formula & symmetry & functional & result \\
\hline
Ba5Pd2Sn & I4/mcm & DFT (r2SCAN) & resistivity times mean free path along worst axis 84.2 ×10⁻¹⁶ Ω m²; spin polarisation of current -29 % \\
MnAu$_4$ & No. 139 & DFT (r2SCAN) & resistivity times mean free path along worst axis 13.6 ×10⁻¹⁶ Ω m² \\
Sc2Pd4CuSn & R-3m & DFT (r2SCAN) & resistivity times mean free path along worst axis 15.9 ×10⁻¹⁶ Ω m² \\
Ag5ScSe4 & C2/m & DFT (r2SCAN) & resistivity times mean free path along worst axis 977 ×10⁻¹⁶ Ω m² \\
Ce$_2$UTaN$_6$ & No. 14 & DFT (r2SCAN) & resistivity times mean free path along worst axis 159 ×10⁻¹⁶ Ω m²; spin polarisation of current 100 % \\
MoCo$_2$Zn$_2$ & No. 65 & DFT (r2SCAN) & resistivity times mean free path along worst axis 40.3 ×10⁻¹⁶ Ω m² \\
Bi$_4$As$_3$Se & No. 6 & r2SCAN+rVV10 & resistivity times mean free path along worst axis 30.0 ×10⁻¹⁶ Ω m² \\
PuCuIn$_5$ & No. 123 & DFT (r2SCAN) & resistivity times mean free path along worst axis 50.7 ×10⁻¹⁶ Ω m² \\